First-principles data

crystal	space group	theory	mixing energy relative to Na$_3$TaS$_4$ and Na$_3$TaSe$_4$ in the I$\bar{4}$2m structure [meV per atom]
monoclinic Na$_3$TaSeS$_3$	No. 8	HISS	0.150